cubic Ti₆Co₇Al₁₆ [Fm-3m, No. 225], neutral Co antisite on the Ti site (CoTi), 29-atom supercell, elemental reference states by LDA (remark: doubtful: it includes the strain energy of another functional's geometry) -> energy of formation 0.39 eV
rhombohedral Ba₄PtO₆ [R-3c, No. 167], neutral Ba self-interstitial (Baᵢ), 44-atom supercell, elemental reference states by PBEsol -> energy of formation 2.87 eV
rhombohedral Te₂Se [R3m, No. 160], neutral Te-site vacancy (VTe) (6-fold site), 48-atom supercell, Te-rich conditions by PET-OMat-S+D3(BJ) (machine-learned potential) -> energy of formation 0.89 eV
Pt4S3Se5, neutral Se vacancy (site 3 of 5) in a sheet, 36-atom cell, from the pure elements by PBEsol -> energy of formation 2.05 eV
triclinic ordered Ta₀.₅Nb₀.₅C [P-1, No. 2], neutral C-site vacancy (VC) (site 5 of 5), 32-atom supercell, elemental reference states by r2SCAN+SOC (remark: doubtful: it includes the strain energy of another functional's geometry) -> energy of formation 0.44 eV
cubic Ti₃Sn [Pm-3n, No. 223], neutral Ti antisite on the Sn site (TiSn), 32-atom supercell, Sn-rich conditions by r²SCAN -> energy of formation 1.69 eV
monoclinic Ga₆AlN₇ [Cm, No. 8], neutral Ga-site vacancy (VGa) (site 1 of 6), 28-atom supercell, elemental reference states by PBEsol -> energy of formation 7.54 eV
tetragonal Rh₃Ni₂ [I4/mmm, No. 139], neutral Rh-site vacancy (VRh) (next to 4 Ni and 8 Rh), 25-atom supercell, Ni-rich conditions by MACE-MPA-0 (machine-learned potential) -> energy of formation 1.59 eV
monoclinic GeSiC₃ [Cm, No. 8], neutral C-site vacancy (VC) (site 3 of 6), 30-atom supercell, elemental reference states by PBEsol -> energy of formation -1.04 eV
monoclinic In₅Ga₂P₃As₄ [Cm, No. 8], neutral In-site vacancy (VIn) (site 2 of 5), 42-atom supercell, elemental reference states by TM (remark: doubtful: it includes the strain energy of another functional's geometry) -> energy of formation 3.07 eV
Sc3Ni8Sn [Cm], neutral Sc-on-Ni antisite (site 2 of 4), 36-atom cell, from the pure elements by vdW-DF-C09 (remark: doubtful: it includes the strain energy of another functional's geometry) -> energy of formation 1.10 eV
tetragonal Ca₂TaIr₄Si₃ [P-4m2, No. 115], neutral Si antisite on the Ir site (SiIr) (site 1 of 3), 30-atom supercell, elemental reference states by r²SCAN -> energy of formation 2.32 eV
orthorhombic In₃Ga₃As₄Sb₂ [Pmm2, No. 25], neutral In-site vacancy (VIn) (site 2 of 3), 24-atom supercell, elemental reference states by N12 (remark: doubtful: it includes the strain energy of another functional's geometry) -> energy of formation 1.97 eV
triclinic In₅Ga₂As₇ [P1, No. 1], neutral Ga antisite on the In site (GaIn) (site 5 of 5), 28-atom supercell, elemental reference states by PBEsol -> energy of formation -0.18 eV
rhombohedral ordered In₀.₂Ga₀.₈P₀.₈As₀.₂ [R3m, No. 160], neutral As antisite on the Ga site (AsGa) (site 4 of 4), 30-atom supercell, elemental reference states by HSE06 -> energy of formation 2.70 eV
monoclinic ordered Ga₀.₅Al₀.₅P₀.₇₅As₀.₂₅ [Pm, No. 6], neutral Al-site vacancy (VAl) (next to 2 As and 2 P), 32-atom supercell, elemental reference states by r2SCAN+D4 (remark: doubtful: it includes the strain energy of another functional's geometry) -> energy of formation 4.89 eV
monoclinic V₂TaNb₂C₅ [C2/m, No. 12], neutral vanadium-site vacancy (v_V), 30-atom supercell, elemental reference states by PBEsol -> energy of formation 4.65 eV
tetragonal TiMo₅Al₂ [P-4m2, No. 115], neutral Al antisite on the Ti site (AlTi), 32-atom supercell, elemental reference states by PET-OMat-S (machine-learned potential) -> energy of formation 0.75 eV
TiMo2Se6 [P3m1], neutral Se vacancy (site 3 of 6), 36-atom cell, from the pure elements by HSE06 (remark: doubtful: it includes the strain energy of another functional's geometry) -> energy of formation 3.37 eV
La2PdCu3Ge4 [P-4m2], neutral Pd-on-Cu antisite (5-fold site), 30-atom cell, from the pure elements by BEEF-vdW (remark: doubtful: it includes the strain energy of another functional's geometry) -> energy of formation -0.64 eV
Hf3SSe3Te2 [P3m1], neutral S vacancy, 36-atom cell, from the pure elements by rVV10 -> energy of formation 4.54 eV
Si2Te, neutral Si vacancy (next to 2 Si and 2 Te) in a sheet, 24-atom cell, Si-rich by optB86b-vdW (remark: doubtful: it includes the strain energy of another functional's geometry) -> energy of formation 0.84 eV
Sc4RhPt2Pd [R-3m], neutral Pt-on-Pd antisite, 32-atom cell, from the pure elements by MACE-MPA-0 (machine-learned potential) -> energy of formation -0.57 eV
TiVInC [P63mc], neutral In vacancy, 32-atom cell, from the pure elements by SevenNet-0 (machine-learned potential) -> energy of formation 1.18 eV
RuCu3Al4 [P4/mmm], neutral Cu vacancy (site 2 of 3), 32-atom cell, from the pure elements by TM (remark: doubtful: it includes the strain energy of another functional's geometry) -> energy of formation 0.71 eV
monoclinic NbWS₃Te [Pm, No. 6], neutral S-site vacancy (VS) (site 3 of 3), 36-atom supercell, elemental reference states by PET-OMat-S (machine-learned potential) (remark: doubtful: it includes the strain energy of another functional's geometry) -> energy of formation 3.12 eV
CdSnZnO3 [P21/m], neutral Cd-on-Sn antisite, 24-atom cell, from the pure elements by optB88-vdW (remark: doubtful: it includes the strain energy of another functional's geometry) -> energy of formation 1.48 eV
monoclinic Hf₆CuZn₅ [C2/m, No. 12], neutral Zn-site vacancy (VZn) (site 3 of 3), 24-atom supercell, elemental reference states by PBEsol -> energy of formation 1.86 eV
monoclinic ordered Sn₀.₅Ge₀.₅Se₂ [Pc, No. 7], neutral Ge self-interstitial (Geᵢ), 36-atom supercell, elemental reference states by PBEsol -> energy of formation 0.72 eV
orthorhombic Sn₂GeSi₉ [Pmm2, No. 25], neutral Si-site vacancy (VSi) (site 5 of 9), 48-atom supercell, elemental reference states by r²SCAN -> energy of formation 3.25 eV
CaMg6ZnO8 [P4/mmm], neutral Li interstitial, 32-atom cell, from the pure elements by PBEsol -> energy of formation 3.35 eV
ScGaAlN3 [P63mc], neutral Sc-on-Ga antisite, 36-atom cell, from the pure elements by PBEsol -> energy of formation -2.35 eV